Calculated properties

## clean (110) surface of tungsten, band of the antisymmetric W-C stretch of C bonded to O and three W (mixed with the skeletal bend at C bonded to O and three W; the lower in wavenumber of 2 such; one mode per cell) at the reacting site after the step Mo(CO)6 → Mo(CO)5* + CO*, cell area 1.1 nm²
DFT-PBEsol results
remark: not checked against measurements; the product may have lower forms
IR intensity per cell from the dynamic dipole normal to the surface: 0.1 km/mol

## amorphous oxide of In and Ga in the atomic ratio 3:1, Ga atom (neighbours O at 1.89, 1.89, 1.91 and 1.99 Å; H at 1.86 Å; nearest metal In at 3.10 Å; 1.86 Å from the defect) at an O vacancy holding two H (charge +2; as one H on metal and a hydroxyl; the missing O was bonded to 3 In and 1 Ga; nearest metals Ga at 2.0 Å, In at 2.1 Å, In at 2.2 Å, In at 2.4 Å and In at 3.6 Å)
DFT-r2SCAN results
remark: such values missed their lab check; a learned potential made the glass
⁷¹Ga NMR quadrupolar coupling parameter C_Q: 18.6 MHz
η (EFG): 0.41

## thermal ALD of MoSi2 on Si-terminated hexagonal MoSi2(10-11) from Mo((CH3)3CN)2(N(CH3)2)2, then SiH2I2, doses: 10 Pa for 2 s then 100 Pa for 10 s, with 5 s purges
a mean-field microkinetic model on rev-vdW-DF2 (worse than guessing on published processes) results
remark: this model missed its lab check; growth from the precursor alone may be false; the model has no sink for the precursor's carbon, so any that stays limits growth; saturation is unsure, as dense layers rebuild the surface; no growth of MoSi2, with solid C favoured; that may be false, as this functional puts deposition too far uphill; not yet steady
net growth per cycle of molybdenum at a deposition temperature of 200 °C: 0.027 atoms/nm²
net growth per cycle of silicon at a deposition temperature of 200 °C: 0.053 atoms/nm²

## hexagonal Ti (P6_3/mmc), freestanding [0001]-oriented nanowire, 0.44 nm in diameter,, periodic cell containing 4 atoms
PBEsol on rescaled r2SCAN geometries results
remark: a lower magnetic state may have been missed
highest atom-resolved magnetic moment: 0.48 μ_B
algebraically smallest magnetic moment on any atom (largest moment defined as positive): 0.07 μ_B
signed sum of atomic magnetic moments in the 4-atom cell: 1.51 μ_B

## amorphous indium gallium zinc oxide with an atomic ratio of In:Ga:Zn = 2:1:1, 12 non-hydroxyl O atoms (those within 4 Å of the defect) at interstitial H (charge -1; as a hydroxyl; nearest metals In at 2.4 Å, Ga at 2.5 Å, In at 2.8 Å, In at 2.8 Å and In at 3.2 Å)
DFT-r2SCAN results
remark: not checked against measurements; a learned potential made the glass; it may ionize in a larger cell; metals trap two of the electrons, and in HSE06 such forms are almost never as stable as charge +1; includes a lasting rearrangement of the glass; without the cell's charged background, about 0.2 eV higher per unit of positive charge
average initial-state O 1s core-level binding energy shift relative to the same atoms in the defect-free structure: -0.04 eV

## HfZrO4 (Pc), F_O-H_i, O site, 1 Hf + 2 Zr neighbours at a mean 2.11 Å, net moment 1 μB at charge +1 and 0 μB at charge 0, metastable form at charge 0
DD-r2SCAN results
remark: one charge is never the lowest (negative U); the host also self-traps holes; such values missed their lab check
photon energy of vertical emission on hole capture at charge 0, if radiative: 4.26 eV

## a free-standing (111) film of 10 cation layers cut from polar orthorhombic (Pca21) HfO2, polar axis c, with 1 × (F⁻ added on the positive face and O replaced by F on the negative face) per 45 Å² cell
r2SCAN+rVV10 results
remark: not checked against measurements; the k-mesh can miss a band edge
surface ionization energy at the positive end of the polarization: 7.61 eV
E_vac − E_VBM at the negative polar surface: 6.62 eV
χ (P⁺ surface): 3.27 eV
χ (P⁻ surface): 2.28 eV
theoretical band gap (counting any surface states): 4.34 eV

## aqueous cleavage of the Zr-O bond of ZrF3-OSi(OH)3 (a cluster model of a silicate of Zr) by water, hydrolyzed in pure water, 3 more waters included explicitly
LC-ωPBE-D3(BJ)/SMD//B3LYP-D4 results
remark: this method missed its lab check; the change with temperature is unreliable; the metal has fewer neighbors than in many solids, so may react far more easily than its film; the metal may hold too few waters; ωB97M-V's barriers on metals are below measured ones; forms with a further bridge, which can be much lower, were left out
log10 k (Eyring, per bond, k in s⁻¹, 80 °C, pure water): 4.4
log10 k (Eyring, per bond, k in s⁻¹, 160 °C, pure water): 5.9